Within r2SCAN+rVV10, an F atom (bonded to Zr of the surface) of reacted SF4 (split into F3S (on O and Zr) and F (on Zr)) on clean (-111) face of ZrO2 in the monoclinic phase (adsorbate coverage of 0.75 per nm²) (remark: other products may be lower) is found to have a F–Zr bond length to the surface of 1.93 angstrom and a height h above the top non-H atom of the adsorbate-free slab of 0.6 angstrom.